DFT results

At the r2SCAN+rVV10 level, a surface Ni atom (bonded to 4 Si, and to Cl and Ta of the adsorbate; 0.4 Å above the adsorbate-free surface's top heavy atom) beside reacted TaCl5 (split into Cl3Ta (on Ni and Si) and 2 × Cl (on Si)) on clean (010) face of orthorhombic NiSi (Pnma, shortest axis b) (coverage 0.89 × 10¹⁴ cm⁻²) (remark: the thin slab distorts; the surface is metastable, as it has a lower form; other products may be lower) shows a shortest Ni–Si bond of 2.27 Å, a largest bonded Ni–Si distance of 2.40 Å, a substrate–adsorbate bond distance d(Ni–Cl) of 2.39 Å and a substrate–adsorbate bond distance d(Ni–Ta) of 2.86 Å.